- [Cu(C3H3N2)2]⁻ anion in water, linear, singlet, ligand bound by 2 ring N; ligand, in any protonation state: imidazole: B3LYP-D4/C-PCM with no outer waters r(Cu–N_ring) 1.878 Å
- [Cu(CH2N5)(OH)(H2O)3] (solvent: water), square pyramidal, doublet, ligand bound by 1 ring N; ligand, in any protonation state: 5-aminotetrazolate: B3LYP-D4/C-PCM with no outer waters r(Cu–N_ring) 1.976 Å, bond distance between copper and the hydroxyl oxygen 1.878 Å, d_min(Cu–OH2) 2.106 Å, longest Cu–OH2 bond length 2.315 Å